Compound	Space group	System	Theory	Remark	ω_max(Γ) [cm-1]
Mo4Nb2Ti	R3m	-	PET-OMAD-S (machine-learned potential)	without LO-TO splitting	236
Au7PtPd	P-31m	-	EAM (force field)	without LO-TO splitting	145
HgAl2O4	P-42m	-	MACE-MPA-0 (machine-learned potential)	without LO-TO splitting	690
CoNiCu6	Cmmm	-	PET-OMat-S (machine-learned potential)	without LO-TO splitting	267
GaAgAu4	Cmmm	-	MACE-MPA-0 (machine-learned potential)	without LO-TO splitting	142
XeF4	I4/m	at 4 GPa	PET-OMAD-S+D3(BJ) (machine-learned potential)	without LO-TO splitting	529
Ni2Pt5Co2Fe	P2/m	-	SevenNet-0 (machine-learned potential)	without LO-TO splitting	217
B2 AlIr	Pm-3m	at 4 GPa	vdW-DF-cx	without LO-TO splitting	303
In3Ga2NiLu3	P-62m	-	PET-OMat-S (machine-learned potential)	without LO-TO splitting	193
PbFI	-	2D form, +2% uniaxial strain in its plane, at right angles to a shortest lattice vector	SevenNet-0 (machine-learned potential)	without LO-TO splitting	238
Ni12PtSn3	P4/mmm	-	MACE-MPA-0 (machine-learned potential)	without LO-TO splitting	240
CrTa2	I4/mmm	-	HSEsol+SOC	without LO-TO splitting	266
wolframite-type MoMgO4	-	-	SevenNet-l3i5 (machine-learned potential)	without LO-TO splitting	829
Ag3Co3Ru2	Pmm2	-	SevenNet-l3i5 (machine-learned potential)	without LO-TO splitting	225
KrF3	P2_1/c	-	PET-MAD-S 1.6+D3(BJ) (machine-learned potential)	without LO-TO splitting	602
RbCsH2	P4/mmm	-	PBEsol+D3(BJ)	without LO-TO splitting	761